[PBEsol on r2SCAN geometries] OsAl in Pm-3m, cubic, Ir-for-Os substitution, chemical potentials bounded by the elemental phases or spontaneous vacancy formation, competing compounds not considered (remark: not checked against measurements): Ir impurity formation energy in the Os-rich limit, referenced to bulk Ir = -1.26 eV, Ir impurity formation energy in the Al-rich limit, referenced to bulk Ir = -1.97 eV
[PBEsol on r2SCAN geometries] TiAlN2 in I41/amd, tetragonal, Pd-for-Al substitution, ordered alloy (remark: not checked against measurements): dissolution energy of Pd with elemental bulk Pd and Al as reference states = 4.78 eV
[PBEsol on rescaled r2SCAN geometries] CoSi2 in Fm-3m, interstitial He, most stable site, He next to 8 Si and 6 Co, He taken from He gas (remark: not checked against measurements): E_sol (no ZPE) = 1.79 eV, energy of solution corrected for zero-point vibrations using r2SCAN frequencies = 1.92 eV
[RPBE on r2SCAN geometries] NbAl3 in I4/mmm, tetragonal, Hf-for-Al substitution, energetically preferred site among the inequivalent ones (remark: not checked against measurements): dissolution energy of Hf with elemental bulk Hf and Al as reference states = 0.86 eV
[rev-vdW-DF2 on r2SCAN+rVV10 geometries] amorphous GeSe2 network, one Kr atom, min.-energy site, 1 cell, d(center–nearest atom) = 3.57 Å in pristine glass, min. contact d(Kr···Se) = 3.72 Å (remark: not checked against measurements; a learned potential made the glass): binding energy of the dissolved species in the host (free gas as zero, negative if bound) = -0.25 eV
[r2SCAN+rVV10] amorphous Y2Si2O7, one Ne atom, at one cell's lowest site, centred 2.57 Å from the nearest atom of the undisturbed glass, closest contact Ne to O 2.63 Å (remark: not checked against measurements; a learned potential made the glass): binding energy of the dissolved species in the host (free gas as zero, negative if bound) = -0.07 eV, ZPE correction to E_sol = 0.02 eV
[RPBE on r2SCAN geometries] Ni3Si in Pm-3m, Nb on Ni's site (remark: not checked against measurements): dissolution energy of Nb with elemental bulk Nb and Ni as reference states = 1.01 eV
[PBEsol on r2SCAN geometries] Ti2AlN in P63/mmc, hexagonal, Pd-for-Al substitution (remark: not checked against measurements): dissolution energy of Pd with elemental bulk Pd and Al as reference states = -0.02 eV
[r2SCAN+rVV10 on r2SCAN geometries] Ga atom inserted into amorphous La2Si2O7, q = +3, midgap Fermi level, mean over the most stable site in each supercell (remark: not checked against measurements; a learned potential made the glass): dissolution energy relative to bulk Ga = -0.73 eV, solution energy relative to a free Ga atom = -3.76 eV
[optB86b-vdW on r2SCAN geometries] IrSi in Pnma, orthorhombic, Mn-for-Si substitution, chemical potentials bounded by the elemental phases or spontaneous vacancy formation, competing compounds not considered (remark: not checked against measurements): Mn impurity formation energy in the Ir-rich limit, referenced to bulk Mn = 0.95 eV, Mn impurity formation energy in the Si-rich limit, referenced to bulk Mn = 2.24 eV
[r2SCAN on r2SCAN+rVV10 geometries] amorphous As2Se3 network, one CO molecule, min.-energy site, 1 cell, d(center–nearest atom) = 3.26 Å in pristine glass, min. contact d(O···Se) = 3.35 Å (remark: not checked against measurements; a learned potential made the glass): binding energy of the dissolved species in the host (free gas as zero, negative if bound) = 0.02 eV
[PBEsol on rescaled r2SCAN geometries] Ti2CN in I41/amd, tetragonal, F bound to the C vacancy, 6-fold Ti-coordinated F, single N-on-C antisite, vacancy formation counted, reference HF minus H2 for F, pure C for the removed atom (remark: not checked against measurements): E_sol (no ZPE) = 0.10 eV, energy of solution corrected for zero-point vibrations using r2SCAN frequencies = 0.04 eV
[RPBE on r2SCAN geometries] WSi2 in I4/mmm, tetragonal, Hf-for-Si substitution (remark: not checked against measurements; may not be converged with the cell's size): dissolution energy of Hf with elemental bulk Hf and Si as reference states = 1.93 eV
[RPBE on r2SCAN geometries] Ti atom inserted into amorphous Ta39Al14N47, geometry-optimized from the largest cavities, site average (remark: not checked against measurements; a learned potential made the glass): dissolution energy relative to bulk Ti = 0.10 eV
[RPBE on r2SCAN geometries] TaN in P-62m, hexagonal, Cu-for-N substitution, chemical potentials bounded by the elemental phases or spontaneous vacancy formation, competing compounds not considered (remark: not checked against measurements; may not be converged with the cell's size): Cu impurity formation energy in the Ta-rich limit, referenced to bulk Cu = 4.59 eV, Cu impurity formation energy in the N-rich limit, referenced to bulk Cu = 6.56 eV
[r2SCAN] Re in P63/mmc, interstitial O, most stable site, O next to 4 Re, O taken from H2O with release of H2 (remark: this method missed its lab check on heats of solution): E_sol (no ZPE) = 2.51 eV, dissolution energy including zero-point vibrational energy = 2.33 eV
[PBEsol on r2SCAN geometries] interstitial In atom in densified a-SiO2, q = +1, midgap Fermi level, mean over the most stable site in each supercell (remark: not checked against measurements; the glass is a bond-switching model): dissolution energy relative to bulk In = 0.65 eV, solution energy relative to a free In atom = -2.08 eV
[r2SCAN+rVV10 on rescaled r2SCAN geometries] TiC in Fm-3m, cubic, Cl bound to the Ti vacancy, Cl at Ti vacancy, 5 Ti and 6 C neighbours, host C displaced off lattice sites, vacancy formation included, Cl2 gas and elemental Ti references (remark: not checked against measurements): E_sol (no ZPE) = 5.92 eV, energy of solution corrected for zero-point vibrations using r2SCAN frequencies = 5.97 eV
[RPBE on r2SCAN geometries] HfC in Fm-3m, cubic, Sc-for-Hf substitution, chemical potentials bounded by the elemental phases or spontaneous vacancy formation, competing compounds not considered (remark: not checked against measurements): Sc impurity formation energy in the Hf-rich limit, referenced to bulk Sc = 0.20 eV, Sc impurity formation energy in the C-rich limit, referenced to bulk Sc = -0.92 eV
[r2SCAN] RuTi in Pm-3m, cubic, Ge-for-Ti substitution (remark: not checked against measurements): dissolution energy of Ge with elemental bulk Ge and Ti as reference states = 0.51 eV
[PBE0-D3(BJ) on r2SCAN+rVV10 geometries] amorphous SnO2 network, one H2O molecule, min.-energy site, 1 cell, d(center–nearest atom) = 1.99 Å in pristine glass, min. contact d(H···O) = 1.45 Å (remark: not checked against measurements; a learned potential made the glass; for the intact gas, which may also react with the glass): binding energy of the dissolved species in the host (free gas as zero, negative if bound) = 0.05 eV
[PBEsol on r2SCAN geometries] Pd2Si in P-62m, hexagonal, Ag-for-Pd substitution, most stable of the symmetry-inequivalent sites, chemical-potential limits from the pure elements or the onset of spontaneous vacancies, other compounds neglected (remark: not checked against measurements): Ag impurity formation energy in the Pd-rich limit, referenced to bulk Ag = 0.96 eV, Ag impurity formation energy in the Si-rich limit, referenced to bulk Ag = -0.19 eV
[r2SCAN] NbSi2 in P6222, hexagonal, Mn-for-Nb substitution, chemical potentials bounded by the elemental phases or spontaneous vacancy formation, competing compounds not considered (remark: not checked against measurements): Mn impurity formation energy in the Nb-rich limit, referenced to bulk Mn = 1.74 eV, Mn impurity formation energy in the Si-rich limit, referenced to bulk Mn = 0.14 eV
[r2SCAN] RuO2 in P42/mnm, tetragonal, N bound to the O vacancy, N coordinated by 3 Ru, vacancy formation energy included, N referenced to N2 gas and removed O to elemental O (remark: not checked against measurements; run without spin, though r2SCAN would give the crystal moments): E_sol (no ZPE) = 2.48 eV, dissolution energy including zero-point vibrational energy = 2.51 eV